When YRh3C (Pm-3m) is calculated with phonons alone in r²SCAN, at 300 K, the mean free path of electrons at 300 K in r2SCAN is 46.6 nm.
When LaNi4Zn8 (I4/mmm) is calculated with phonons alone in r²SCAN, at 300 K, the mean free path of electrons at 300 K in r2SCAN is 4.5 nm.
We ran phonons alone in r²SCAN, at 300 K on cubic Laves phase LaMg2 and found that its mean free path of electrons at 300 K in r2SCAN is 3.7 nm.
We ran phonons alone in r²SCAN, at 300 K on Sc4As3Se (Cmmm) and found that its mean free path of electrons at 300 K in r2SCAN is 14.3 nm.
We ran phonons alone in r²SCAN, at 300 K on Ta5W5Mo2 (C2/m) and found that its mean free path of electrons at 300 K in r2SCAN is 12.9 nm.
When BaAgZn (P-6m2) is calculated with phonons alone in r²SCAN, at 300 K, the mean free path of electrons at 300 K in r2SCAN is 6.8 nm.
When PdAu2Pb2 (C2/c) is calculated with phonons alone in r²SCAN, at 300 K, the mean free path of electrons at 300 K in r2SCAN is 5.2 nm.
When Zr4CuAs (I422) is calculated with phonons alone in r²SCAN, at 300 K, the mean free path of electrons at 300 K in r2SCAN is 2.4 nm.